First-principles data

Ga3AlP2As2 (Amm2) was studied in HSE, where its calculated widest gap near the Fermi level equals 1.907 eV and its calculated gap between filled and empty levels equals 1.907 eV.
the copper silicide Cu3Si (P63/mmc) was studied in GGA-PBEsol, where its volume equals 11.6 Å³/atom.